{"formula": "monoclinic Ti2SSeTe2", "sg": "Pm, No. 6", "xc": "r2SCAN+rVV10", "formation energy from the elements [eV/atom]": -1.16}
{"formula": "NiAs-type CrSe", "sg": "P63/mmc", "xc": "DFT-r2SCAN", "remark": "not the ground state", "unit cell dimension a [angstrom]": 3.779, "c [angstrom]": 6.226, "mass density [g/cm3]": 5.649, "mean distance to the closest neighbouring atom [angstrom]": 2.680, "experiment": "a = 3.71, c = 6.03 Å (NiAs type), density 6.1 g/cm³"}